Calculated properties

| Crystal | Case | Functional | Remark | Result |
|---|---|---|---|---|
| Si(111) surface with each topmost Si atom bonded to one H atom | etch step (*Si)SiI3 + I2(g) → *SiI + SiI4(g) (I2 breaking the last Si-Si back bond; once the site has reacted with 2 HI), cell area 1.15 nm² | HSE06-D3(BJ)//r2SCAN+rVV10 | not checked against measurements; may include the relief of strain in an etched pit; other bonds change too | reaction energy ΔEr (free reactants → free products) -1.38 eV; energy of reaction from infinitely separated reactants to surface-bound products prior to desorption -1.84 eV; desorption energy E_des of the volatile product 0.46 eV |
| ZnSnO3 with an amorphous structure | reaction Zn-O + H2O → Zn-OH + H-O of one molecule with one Zn-O bond, for one 1.99 Å bond chosen as representative, with 4 O around the Zn under attack and 4 Zn around the leaving O, at 90°, 109° and 113° to the bond | r2SCAN+rVV10 | this method missed its lab check on reaction energies; a learned potential made the glass; other bonds change too; the search is unsure in glasses with a metal; the energy may include a settling of the glass; the search may have missed a lower form | energy of reaction from the separated gas molecule and glass, negative when energetically favored 1.23 eV |
| the reaction Rh(acac)(CO)2* → Rh(CH3C(O)CHC(CH2)O)(CO)2* + H* on Rh(100) | acac: acetylacetonate | rev-vdW-DF2 | this method puts whole depositions too far uphill | ΔE of reaction with adsorbates at infinite separation -0.14 eV |
| reaction Si3H8* → SiH3SiH2* + SiH3* on Ru/Si-terminated CsCl-type RuSi(110) precovered with 2.1 tmm per nm² | 0.97 nm² cell, tmm: trimethylenemethane | r2SCAN+rVV10//rev-vdW-DF2 | not checked against measurements; an adsorbate has partly split; it may split as it lands; a bond is so stretched that an adsorbate may be little more than its pieces | ΔE of reaction with adsorbates at infinite separation -0.43 eV |
| CH3CH(CH3)NCHCH3(ads) → CH3CH(CH3)NCCH3(ads) + H(ads) on CoSi2(110) with mixed Co/Si termination | - | r2SCAN+rVV10//rev-vdW-DF2 | not checked against measurements | ΔE of reaction with adsorbates at infinite separation -0.23 eV |
| CH3OH* dissociation into CH3O* + H* on the Ir(111) surface at an acac coverage of 1.9 nm⁻² | 1.61 nm² cell, acac: acetylacetonate | rev-vdW-DF2 | not checked against measurements | ΔE of reaction with adsorbates at infinite separation 0.12 eV |
| the reaction AlH3F* → AlH2F* + H* on Al/Ru-terminated RuAl(110) | - | optB88-vdW//rev-vdW-DF2 | this method puts whole depositions too far uphill | ΔE of reaction with adsorbates at infinite separation -0.83 eV |
| reaction Hf(CH3O)(MeCp)* → Hf(CH3O)* + (MeCp)* on Si-terminated HfSi(210) (axes b < c < a) | - | RPBE//rev-vdW-DF2 | this method puts whole depositions too far uphill | ΔE of reaction with adsorbates at infinite separation 1.69 eV |